{"formula": "Hf2ZrTi3N6", "sg": "C2/m", "xc": "rev-vdW-DF2", "remark": "doubtful: it includes the strain energy of another functional's geometry", "mixing energy relative to HfTiN2 and ZrTiN2 in the R-3m structure [meV atom⁻¹]": 0.638}